Calculated properties

TlGd (P4/mmm) by r2SCAN meta-GGA -> perceptual lightness L* 78, a* coordinate in CIELAB color space -4, colour coordinate b* 1, CIELAB chroma 4
ZrGeAs (P4/nmm) by r2SCAN meta-GGA -> perceptual lightness L* 75, a* coordinate in CIELAB color space -4, colour coordinate b* 1, CIELAB chroma 4
V12Ge3As (Pmmm) by r2SCAN meta-GGA -> perceptual lightness L* 82, a* coordinate in CIELAB color space 1, colour coordinate b* 1, CIELAB chroma 1
Al3ZnY2 (P63/mmc) by r2SCAN meta-GGA -> perceptual lightness L* 78, a* coordinate in CIELAB color space 0.00, colour coordinate b* 0.00, CIELAB chroma 1
In5AuRh4 (P4/mmm) by r2SCAN meta-GGA -> perceptual lightness L* 77, a* coordinate in CIELAB color space -1, colour coordinate b* 6, CIELAB chroma 6
RuCo3Mn4 (Pmmm) by r2SCAN meta-GGA -> perceptual lightness L* 76, a* coordinate in CIELAB color space -2, colour coordinate b* -7, CIELAB chroma 7
SnRhHf (P-62m) by r2SCAN meta-GGA -> perceptual lightness L* 77, a* coordinate in CIELAB color space -3, colour coordinate b* 0.00, CIELAB chroma 3
HfCu3Se4 (P-43m) by r2SCAN meta-GGA -> perceptual lightness L* 48, a* coordinate in CIELAB color space 1, colour coordinate b* -12, CIELAB chroma 13